{"formula": "diamond (carbon)", "xc": "optB88-vdW", "relative energy vs. the P63/mmc polymorph [meV per atom]": -31.00}
{"formula": "boron nitride (BN)", "sg": "P6̄m2, hexagonal", "xc": "PET-MAD-S 1.6 (machine-learned potential)", "remark": "doubtful: it includes the strain energy of another functional's geometry", "relative energy vs. the P63/mmc polymorph [meV per atom]": -6.50}